Simulation summary

formula, space group, case, functional, remark, result
Sc3RuGaAl2Ge2, Amm2, -, rSCAN, -, calculated band gap E_g 0.0 eV
triclinic InLiNa₂Br₂Cl₄, P1, -0.8% uniaxial strain along [100], r2SCAN+D3(BJ)-ATM, -, average high-frequency dielectric constant 2.732; mean long-wavelength refractive index 1.653
Mn2InGa2, Cmmm, -, BEEF-vdW, not the ground state, D(E) averaged from about 0.2 eV below to about 0.2 eV above E_F 0.483 states/eV per atom; degree of spin polarisation around E_F -16.84 %; largest local spin magnetic moment μ_spin 3.454 μB
tetragonal CuZrMg, P4/nmm, -, GGA-PBEsol, -, elastic tensor component C33 104.4 GPa; elastic tensor component C44 54.80 GPa; direction-averaged Drude plasma frequency 4.543 eV; basal-plane Drude plasma energy ħω_p 4.732 eV; unscreened plasma frequency along c 4.137 eV; directionally averaged resistivity–mean free path product 14.13 10⁻¹⁶ Ω m²
hexagonal AlYCO, P6₃mc, -, r²SCAN, -, enthalpy of formation -1.9 eV/atom
hexagonal Ag₅Ba, P6/mmm, -, r²SCAN, -, resistivity ρ at 300 K 22 micro-ohm cm
RbAu2PTe4, I222, -, HSE, -, cell volume per atom 37 Å³ per atom
Y4Hf3ZrBi4, C2/m, -, GGA-PBEsol, -, lowest optical-branch frequency at the BZ center (negative for an imaginary mode) -28.52 cm-1
Ti3Cu, Pm-3n, on the lattice of Ti3Au, N12, without LO-TO splitting, top zone-centre optical mode 273 cm-1
TlCu3O2, P2, at 5 GPa, r²SCAN, -, cell volume per atom 15 Å³ per atom
monoclinic NbTiSe₄, P2/m, +2% biaxial strain in the (001) plane, r2SCAN+rVV10, -, calculated band gap E_g 0.0 eV
tetragonal PdAuCa₂, P4/mmm, -, r²SCAN, without LO-TO splitting, top zone-centre optical mode 205 cm-1
rhombohedral MgBa₂N₆C₆O₆, R3̄, -, RS-DDH, -, calculated E_g (direct) 6.944 eV
GaAl2PBi2, Imm2, -, PET-MAD-S 1.6 (machine-learned potential), -, isotropic shear modulus μ (Hill approximation) 29.24 GPa; Young's modulus (Voigt–Reuss–Hill average) 73.66 GPa; Poisson's ratio (Hill) 0.260; v_L (polycrystal) 3.976 km/s; polycrystalline shear wave velocity 2.265 km/s; Debye temperature from elastic constants 247.4 K
monoclinic TaS₂, Cm, -, HSE06+D3(BJ), -, calculated band gap E_g 0.0 eV
monoclinic Cd₂PbSeS₂, Cm, -, GGA-PBEsol, -, CBM effective mass 0.48 mₑ
rhombohedral SnMgPb₂Te₄, R3m, -1% biaxial strain in the (11-20) plane, LDA, doubtful: the gap is so narrow that the bands may be crossed or inverted, calculated band gap E_g 0.1 eV
orthorhombic HfCu₂BaTe₄, I222, -, GGA-PBEsol, doubtful, average high-frequency dielectric constant 10.05; mean long-wavelength refractive index 3.170
trigonal YCuSe₂, P3m1, -, LDA, -, enthalpy of formation -1.0 eV/atom
monoclinic ordered Sr₀.₅Ca₀.₅I₀.₂₅Br₁.₇₅, Cm, -, PET-OMat-S+D3(BJ) (machine-learned potential), without LO-TO splitting, top zone-centre optical mode 211 cm-1
LaCuO2, P63/mmc, +0.5% biaxial strain in the (0001) plane, PET-MAD-S 1.6 (machine-learned potential), -, strain energy 0.441 meV atom⁻¹; mean in-plane normal stress in the tension-positive convention 0.790 GPa
tetragonal Li₂KSeCl, I4mm, -, PET-OMAD-S (machine-learned potential), -, enthalpy of formation -1.5 eV/atom
monoclinic ordered InP₀.₂As₀.₄Sb₀.₄, C2/m, -, GGA-PBEsol, -, D(E) averaged from about 0.2 eV below to about 0.2 eV above E_F 0.495 states/eV per atom
Ta2NbV3Mn6, Cmmm, +1% biaxial strain in the (010) plane, PET-OMat-S (machine-learned potential), without LO-TO splitting, top zone-centre optical mode 325 cm-1